- orthorhombic Rb₂SnO₃ in Cmcm, no. 63: HSE06+D3 computed smallest direct gap 4.14 eV, computed band gap in the presence of spin-orbit coupling 4.14 eV, D_calc 5.08 g/cm^3, energy relative to the most stable decomposition products -39 meV/atom
- orthorhombic ordered TiGe₀.₂₅Si₁.₇₅ in I2₁2₁2₁, no. 24: r2SCAN elastic shear modulus 119 GPa, elastic modulus 281 GPa
- orthorhombic PrBeN in Cmcm, no. 63: r2SCAN D_calc 5.75 g/cm^3, energy relative to the most stable decomposition products -4 meV/atom, DOS at the Fermi level 0.27 per eV per atom
- tetragonal Cd₂SnSiP₄ in I4̄, no. 82: r2SCAN E_form -0.23 eV per atom
- tetragonal perovskite TiSnO₃ (1 0 0): r²SCAN+U+rVV10 VBM depth below vacuum 5.15 eV
- rhombohedral Sb₃AsSe₆ in R3, no. 146: r2SCAN elastic shear modulus 5 GPa, elastic modulus 13 GPa
- orthorhombic NaCd₃O₄ in Cmmm, no. 65: r2SCAN D_calc 6.92 g/cm^3, energy relative to the most stable decomposition products 47 meV/atom, energy of cohesion 3.15 eV per atom, DOS at the Fermi level 0.51 per eV per atom
- orthorhombic MgBe₂Se₃ in Cmc2₁, no. 36: r²SCAN+rVV10 D_calc 3.92 g/cm^3, energy relative to the most stable decomposition products 37 meV/atom, energy of cohesion 4.03 eV per atom
- tetragonal LaNiSb₂ in P4/nmm, no. 129: r²SCAN+rVV10 mean atomic volume 24.3 Å3/atom
- YFeSi2 in Cmcm: r2SCAN mean atomic volume 16.8 Å3/atom
- monoclinic Lu₂Mn₂Si₂C in C2/m, no. 12: r2SCAN mean atomic volume 15.4 Å3/atom
- monoclinic Y₅ZrN₄ in C2/m, no. 12: r2SCAN magnetic moment per atom 0.00 μB/atom